r2SCAN+rVV10 predicts that a surface Hf atom (bonded to 6 O, and to O of the adsorbate; 1.5 Å below the adsorbate-free surface's top heavy atom) beside intact adsorbed AlMe2(OiPr) on hydroxylated monoclinic HfO2(-111), with 2.3 terminal OH and 2.3 bridging OH per nm² (coverage 0.76 per nm²) has a shortest Hf-O bond distance of 2.04 Å, a d_max(Hf–O) of 2.24 Å and a Hf–O bond length to the adsorbate of 2.15 Å.